vdW-DF3-opt2 gives BaCaZnBi2 [Cmc21] (+1.5% biaxial strain in the (001) plane) a volume of 33 Å³ per atom. r2SCAN predicts that ScSnIO₆ [P312, trigonal] has a lowest optical phonon at the zone centre (negative if imaginary) of 47.59 cm⁻¹. PET-MAD-S 1.6 (machine-learned potential) gives In₂Ga₅AlP₈ [P3m1, trigonal] a bulk modulus of 76 GPa. PBEsol predicts that Cd2Hg2ZnSe5 [Cm] has a volume of 27 Å³ per atom. HSE06 gives CsInCl2 [R-3m] a calculated smallest direct gap of 4.017 eV. HSE06+D3(BJ) gives Ca2PbBr6 [C2/m] a calculated band gap of 4.2 eV. LDA gives Ca₂AuO₂Br [R-3m, rhombohedral] ((0001) biaxial strain, ε = -4.5%) a volume of 18 Å³ per atom. rVV10 predicts that Zr₃Se₄Te₂ [P-3m1, trigonal] (remark: without LO-TO splitting) has a highest zone-center phonon frequency of 237 cm⁻¹. r2SCAN+D4 predicts that Li5NBr2 [Immm] (at 12 GPa) (remark: without LO-TO splitting) has a highest zone-center phonon frequency of 836 cm⁻¹. r2SCAN predicts that LaMnFeGe2 [I-4m2] has a formation energy of -0.5 eV per atom. PBEsol gives strontium trisulfide (SrS₃) [Pc, monoclinic] a transverse speed of sound in a polycrystal of 2.044 km/s and an elastic Debye temperature of 236.9 K. SevenNet-l3i5 (machine-learned potential) predicts that K2BaSrSb2 [P-4m2] has a lowest optical phonon at the zone centre (negative if imaginary) of 39.13 cm⁻¹. r2SCAN gives W₂MoB₂ [P4/mbm, tetragonal] a formation energy of -0.3 eV per atom. rev-vdW-DF2 predicts that BaIn₂TeSe₃ [C2, monoclinic] ((100) in-plane biaxial strain of -3%, no out-of-plane cell relaxation) has an energy relative to the unstrained cell of 11.92 meV/atom and a mean in-plane stress, positive in tension of -2.062 GPa. r2SCAN gives ordered GaP₀.₇₅As₀.₂₅ [P3m1, trigonal] a lowest optical phonon at the zone centre (negative if imaginary) of 59.28 cm⁻¹, a mean electronic relative permittivity of 9.586 and a long-wavelength refractive index (mean over directions) of 3.096. r2SCAN gives La4O [Pm-3m] a density of states within about 0.2 eV of the Fermi level of 1.151 states/eV per atom. r2SCAN gives LaLu₃Ag₄O₄ [I4mm, tetragonal] a density of states within about 0.4 eV of the Fermi level of 0.236 states/eV per atom and a highest zone-centre vibration of the computed cell of 617.9 cm⁻¹. r2SCAN gives Na₂TlInF₆ [R3, rhombohedral] a static dielectric constant of 8. EAM (force field) predicts that Pt2AgAu [P2/m] (+2% biaxial strain in the (001) plane) has a volume of 16 Å³ per atom. r2SCAN+D3(BJ)-ATM gives Na₂In₂Se₃Te [C2, monoclinic] a static dielectric constant of 8. HSE06 predicts that GaAl₃N₂As₂ [P3m1, trigonal] has a formation energy of -0.4 eV per atom. r2SCAN+SOC predicts that CuGePO [R3m, rhombohedral] has a volume of 16 Å³ per atom. PBEsol gives Ru₂Pt₃Ag [P4/mmm, tetragonal] (lattice fixed to that of Ru₂Ni₃Ag) (remark: without LO-TO splitting) a highest zone-center phonon frequency of 313 cm⁻¹. PBEsol gives VHfTaC₃ [Imm2, orthorhombic] a density of states within about 0.2 eV of the Fermi level of 0.384 states/eV per atom, a shear modulus (Hill average) of 209.2 GPa, a Young's modulus (Hill average) of 508.0 GPa, a Drude plasma energy (mean over directions) of 5.080 eV, a resistivity times mean free path, ρλ (mean over directions) of 10.57 10⁻¹⁶ Ω m² and a Poisson's ratio (Hill average) of 0.214. BEEF-vdW gives Ti6PdSn2 [P-62m] a formation energy of -0.3 eV per atom. LDA predicts that magnesium gallate (MgGa₂O₄) [Cmcm, orthorhombic] (remark: doubtful) has a hole mass (harmonic mean over directions) of 1.540 m_e. PBEsol predicts that V₆CN₂ [P312, trigonal] has a density of states within about 0.2 eV of the Fermi level of 0.505 states/eV per atom, a shear modulus (Hill average) of 154.7 GPa, a Young's modulus (Hill average) of 392.6 GPa, an elastic constant C11 of 490.2 GPa, an elastic constant C12 of 177.6 GPa and an elastic constant C13 of 181.5 GPa. PET-OMAD-S (machine-learned potential) predicts that TiSi₄TaC₆ [P3m1, trigonal] has an elastic constant C44 of 57.20 GPa, a Poisson's ratio (Hill average) of 0.288, a longitudinal speed of sound in a polycrystal of 8.061 km/s, a transverse speed of sound in a polycrystal of 4.397 km/s and an elastic Debye temperature of 648.5 K. HSE06 gives barium titanium sulfide (BaTiS₃) [Cmmm, orthorhombic] (lattice fixed to that of BaHfS₃) a mean distance to the nearest neighbour of 2.588 Å and a mean distance from the Ti site to its 6 nearest neighbours of 2.483 Å. PET-MAD-S 1.6 (machine-learned potential) predicts that RuPt [Pm-3m, cubic] (remark: without LO-TO splitting) has a highest zone-center phonon frequency of 149 cm⁻¹. LDA gives Pb2AlNbO6 [I4/m] (remark: doubtful: it includes the strain energy of another functional's geometry) a formation energy of -2.5 eV per atom. r2SCAN predicts that Mo₅W₄ [P-3m1, trigonal] has a density of states within about 0.2 eV of the Fermi level of 0.492 states/eV per atom.